Computed values

At the r²SCAN+rVV10 level, ZrB₁₂ (111) on Mg₄Ta₂O₉ (0001) shows a closest atomic contact across the interface of 1.54 angstrom and an interface dipole potential of 3.13 eV.